First-principles data

compound, space group, system, theory, remark, net magnetic moment [μB per atom]
BaNi₉Sb₅, "P6₃/mmc, No. 194", -, DFT-PBE, -, 0.00
rock-salt CrN, Fm-3m, -, DFT-PBE, not the ground state, 1.24
PtTe₄Ti, "P2/m, No. 10", at 4 GPa, DFT-PBE, -, 0.00
FeLa₂LiO₆, "R3̄, No. 148", -, DFT-r2SCAN, -, 0.30
Co₈GeSi₃, "Pm, No. 6", ferromagnetic, DFT (LDA), -, 0.17
HfO₆RuSr₂, "C2/m, No. 12", "(100) biaxial strain, ε = +0.5%", DFT-PBEsol, -, 0.20
strontium cobalt tungstate, "Fm3̄m, No. 225", -, DFT (LDA), -, 0.30
RuFe2Ni, P4/mmm, +3% uniaxial strain along [001], RPBE, -, 1.42
O₃VY, "Pm3̄m, No. 221", -, DFT-PBE, not the ground state, 0.22
NiAs-type chromium antimonide, -, -1% uniaxial deformation along [112̄0], DFT-r2SCAN, -, 1.54
Ru6PbGe, P-6m2, -, DFT-PBE, -, 0.38
ilmenite-type manganese metastannate, -, +0.75% uniaxial deformation along [11̄00], DFT-PBEsol, -, 0.00